r²SCAN+rVV10 gives (cyclopentadienyl)tris(dimethylamido)hafnium adsorbed on W(110), with half a layer of O in threefold hollows (2×1) (1.13 nm² cell) (remark: crowded by its periodic images) a shortest distance from the molecule's Hf to the surface's W of 3.27 Å.